Simulation summary

Formula & Symmetry & Theory & Remark & Result \\
\hline
double perovskite LiBa$_{2}$ReO$_{6}$ & - & r²SCAN & - & reaction energy for O$_{2}$ evolution 6.80 eV per molecule; mass of O$_{2}$ liberated in step 1 per unit mass of starting material 9.9 % \\
Na$_{2}$Ba(O$_{2}$)$_{2}$ & C2/m, #12 & r²SCAN & the crystal is unstable & reaction energy for O$_{2}$ evolution 1.09 eV per molecule \\
CuSiO$_{3}$ (copper metasilicate) & Pmma, #51 & vdW-DF3-opt2 & the crystal is unstable & reaction energy for O$_{2}$ evolution 1.11 eV per molecule \\
Ba$_{2}$YbReO$_{6}$ & Fm-3m, #225 & r²SCAN & - & reaction energy for O$_{2}$ evolution 6.97 eV per molecule; mass of O$_{2}$ liberated in step 1 per unit mass of starting material 5.5 % \\